| crystal | symmetry | case | method | remark | result |
|---|---|---|---|---|---|
| GeO2 | - | N migration by the interstitial mechanism, rutile, charge -1 | RPA+ on HSE06's orbitals | this method missed its lab check | 3D migration barrier 2.09 eV |
| monoclinic barium disilicate | - | K on the Ba site, site 8f at 0.16 0.45 0.44 | r²SCAN with HSE06 band edges | further charges may be stable | number of unpaired electrons (q = 0) 1; number of unpaired electrons (q = -1) 0.00 |
| Mg2SnGeN4 | Pmn21 | Sb on Sn's site, in equilibrium with the phases into which the crystal would decompose | r²SCAN with HSE06 band edges | further charges may be stable | midgap formation energy 0.29 eV |
| NbNiGe | Pnma | (001) surface, ending in Ni over Ge | r²SCAN | - | WF 4.57 eV |
| ThNiIn(10-10) surface | #189 | In-terminated, with Ni beneath | r²SCAN | - | WF 4.22 eV |
| Y2RuZn4(110) surface | #129 | Zn-terminated, with YRu beneath | r²SCAN | - | WF 3.71 eV |
| Zr3Cu4Ge2(11-20) surface | #189 | Cu-terminated, with 2 Zr beneath | r²SCAN | - | WF 3.42 eV |
| Al2BiSb | #122 | C on the Bi site | HSE06 | - | acceptor ionization energy (0/−1) 0.03 eV; (0/−1) level's depth below the conduction band minimum 1.24 eV |